low-density amorphous structure of InGaZnO4 at 5.24 grams per cubic centimetre, Zn atom (neighbours O at 1.82, 1.94 and 1.97 Å; nearest metal Ga at 2.67 Å; 1.77 Å from the defect) at an O vacancy (charge +2; the missing O was bonded to 1 Ga and 3 Zn; nearest metals Zn at 1.8 Å, Ga at 2.0 Å, Zn at 2.8 Å, Zn at 2.8 Å and In at 3.5 Å) by LAK ΔSCF on r2SCAN geometries (remark: not checked against measurements; a learned potential made the glass; includes a lasting rearrangement of the glass; without the cell's charged background, about 0.2 eV higher per unit of positive charge) => XPS chemical shift ΔE_b of the Zn 2p level relative to its mean in the defect-free film 0.61 eV